Q: What does PET-OMAD-S (machine-learned potential) give for Tl2ClBr (Fd-3m)?
A: The average volume per atom is 33 Å³ per atom.

Task: estimate the DFT (LDA) result for ordered Ge0.75Si0.25 (P-6m2).
Answer: average volume per atom 22 Å³ per atom

Q: What does DFT (r2SCAN) give for ordered PdSi0.25Ge0.75 (Pm)?
A: The formation energy per atom is -0.4 eV per atom.

Q: What does DFT (r2SCAN) give for Cu5FBr4 (I4/mmm) (external pressure of 6 GPa) (remark: doubtful)?
A: The lattice parameter c is 4.997 angstrom and the min. Br–1NN distance is 2.430 angstrom.

Task: estimate the DFT (PBEsol) result for ordered Ga0.6Al0.4As0.6Sb0.4 (I-4m2) (external pressure of 3 GPa).
Answer: calculated bandgap 0.5 eV

Q: What does HSE06@PBE give for Sb4Ga3BN8 (Pm)?
A: The calculated min. direct gap is 1.407 eV.

Q: What does DFT (r2SCAN) give for GaAlNP (P3m1)?
A: The lowest ω_opt(Γ) (< 0 if imaginary) is 118.1 1/cm.

Task: estimate the GFN1-xTB (tight binding) result for MoSSe (P-6m2) (ε = +3% along [11-20], all other strain components zero) (remark: doubtful: it relaxed to a cell whose proportions differ from the given one's by over 8%).
Answer: harmonic mean of the directional hole effective masses 1.454 m₀, energy relative to the unstrained structure 6.833 meV per atom and uniaxial stress (tension positive) 3.709 GPa

Task: estimate the DFT (r2SCAN) result for YSc4N5 (C2/m).
Answer: harmonic mean of the directional hole effective masses 0.358 m₀

When InSb (cubic, F-43m) is measured, the band gap is 0.18 eV (300 K).
Task: estimate the hybrid DFT (HSE06) result for wurtzite InSb.
Answer: calculated bandgap 0.3 eV

Q: What does Stillinger-Weber (force field) give for Zn8S7Te (P3m1) (+1.2% uniaxial strain along [11-20])?
A: The energy relative to the unstrained structure is 1.078 meV per atom and the uniaxial stress (tension positive) is 1.381 GPa.

Q: What does DFT (PBEsol) give for ordered Hf0.75Zr0.25O2 (P-42m) (-3.6% (001) biaxial strain, out-of-plane dimension fixed)?
A: The lowest ω_opt(Γ) (< 0 if imaginary) is 109.6 1/cm.

Task: estimate the DFT (PBE) result for the tantalum lead sulfide TaPbS2 (P63/mmc) (remark: doubtful: it includes the strain energy of another functional's geometry).
Answer: formation energy per atom -0.9 eV per atom

Task: estimate the PET-OMat-S (machine-learned potential) result for the scandium telluride Sc4Te (P-421c).
Answer: C44 29.44 GPa, ν_VRH 0.268, polycrystalline longitudinal elastic wave velocity v_l 4.889 km/s, v_t (polycrystal) 2.753 km/s and Debye temperature from elastic wave velocities 311.9 K

Task: estimate the DFT (PBE) result for a sheet of GeBiSbTe4 (+1% biaxial strain in its plane).
Answer: lowest ω_opt(Γ) (< 0 if imaginary) 26.28 1/cm

Task: estimate the DFT (PBEsol) result for ordered GaP0.5Sb0.5 (Pmm2).
Answer: total energy with respect to the P-4m2 configuration with 33% unlike-atom pairs -0.043 meV per atom

Q: What does WC give for Sn3Ge2Si (P3m1)?
A: The calculated bandgap is 0.0 eV.

Q: What does MACE-MPA-0 (machine-learned potential) give for the cadmium gallium tin oxide Cd3Ga2SnO8 (Cm) (under biaxial strain of -2% in the (100) plane)?
A: The average volume per atom is 13 Å³ per atom.

Task: estimate the DFT (LDA) result for the scandium gallium aluminum oxide ScGa2AlO6 (R3).
Answer: formation energy per atom -2.9 eV per atom

In the lab, Mg (P63/mmc) shows a Debye temperature of 326 K.
Task: estimate the optB88-vdW result for Mg (Fm-3m).
Answer: Debye temperature from elastic wave velocities 364.7 K

Task: estimate the SevenNet-0 (machine-learned potential) result for ordered Cd0.5Zn0.5Al2O4 (Cm) (under +1.12% shear between [010] and [100]).
Answer: energy relative to the unstrained structure 0.122 meV per atom and shear component of the stress tensor 0.340 GPa

Task: estimate the DFT (PBE) result for intermetallic Mo2Co (Fm-3m) (external pressure of 10 GPa).
Answer: average DOS within approximately ±0.2 eV of the Fermi level 1.275 states/eV per atom and Fermi-surface average of v_F 3.365 10⁵ m/s

Task: estimate the PET-OMAD-S (machine-learned potential) result for intermetallic In2Al5 (C2/m) (under biaxial strain of -1% in the (100) plane).
Answer: average volume per atom 19 Å³ per atom

Q: What does CHGNet 0.3.0 (machine-learned potential) give for intermetallic LuNi4Sn (F-43m) (+1.5% (001) biaxial strain, out-of-plane dimension fixed)?
A: The energy relative to the unstrained structure is 5.805 meV per atom and the average in-plane normal stress (+ tensile, − compressive) is 4.205 GPa.